DFT results

- amorphous In-Ga-Zn oxide (In:Ga:Zn = 5:1:6), Zn atom (bonded to 5 O; to 4 O without the defect; 2.61 Å from the defect) at interstitial H (charge +1; as a hydroxyl; nearest metals Zn at 2.6 Å, Ga at 2.7 Å, Zn at 2.8 Å, Zn at 2.8 Å and In at 2.9 Å): LAK on r²SCAN geometries (remark: such values missed their lab check; a learned potential made the glass) nuclear quadrupole coupling constant C_Q of ⁶⁷Zn -27.2 MHz
- amorphous InGaZnO4 of low density (5.53 g/cm³), Zn atom (bonded to 4 O at 1.89 to 2.31 Å), defect-free, quenched sample 4: r2SCAN (remark: such values missed their lab check; a learned potential made the glass) nuclear quadrupole coupling constant C_Q of ⁶⁷Zn 37.4 MHz, quadrupolar asymmetry parameter ηQ 0.09
- amorphous indium gallium zinc oxide with an atomic ratio of In:Ga:Zn = 4:2:3, Zn atom (bonded to 4 O; 2.85 Å from the defect) at an O vacancy (charge 0; the missing O was bonded to 3 In; nearest metals In at 1.5 Å, In at 2.1 Å, In at 2.5 Å, Zn at 2.8 Å and Zn at 3.3 Å): r2SCAN (remark: such values missed their lab check; a learned potential made the glass; the sign means little, as η is near 1) nuclear quadrupole coupling constant C_Q of ⁶⁷Zn -14.9 MHz, quadrupolar asymmetry parameter ηQ 0.92
- amorphous In-Ga-Zn oxide (In:Ga:Zn = 1:3:2), Zn atom (bonded to 5 O; 3.99 Å from the defect) at an O vacancy holding two H (charge +2; as one H on metal and a hydroxyl; the missing O was bonded to 2 In, 1 Ga and 1 Zn; nearest metals Ga at 1.7 Å, In at 2.2 Å, Zn at 2.6 Å, In at 2.7 Å and Ga at 3.7 Å): LAK on r²SCAN geometries (remark: such values missed their lab check; a learned potential made the glass) nuclear quadrupole coupling constant C_Q of ⁶⁷Zn 16.0 MHz